Simulation summary

[DFT-LDA] B2PSb (space group R3m, #160) (remark: doubtful: it includes the strain energy of another functional's geometry): ΔEf = 0.1 eV atom⁻¹
[HISS] Al2V5C3 (space group R-3m, #166), neutral C vacancy (site 2 of 2), 40-atom cell: near-Fermi-level density of states (DOS, window half-width ≈ 0.4 eV) = 0.376 states/eV per atom
[HSE06+BSE] ordered Rb0.5Li0.5Br(001) (space group P4/nmm, #129), 9.6 Å film: exciton binding energy (lowest direct state) = 1.305 eV, EX (lowest bright state) = 4.083 eV
[rVV10] ordered Ga0.5Al0.5Te0.5Se0.5 (space group P3m1, #156), neutral Al vacancy (site 3 of 4), 48-atom cell (remark: doubtful): net μ_spin per cell = 0.374 Bohr magnetons, highest spin moment of any atom = 0.026 Bohr magnetons